Calculated properties

| crystal | case | method | remark | adsorption energy with surface reaction, referenced to the gas-phase molecule (exothermic negative) [eV] |
|---|---|---|---|---|
| ZrCl4 adsorbed on fluorinated wurtzite ZnO(10-10), with 11.9 F per nm² | coverage 0.75 per nm², reacted: split into ZrF2Cl3 (with F2 from the surface, on O and Zn) and Cl (on Zn), 1 Zr-Cl bond opened | RPBE-D3//r2SCAN+rVV10 | not checked against measurements; the surface is metastable, as it has a lower form; other products may be lower | -1.47 |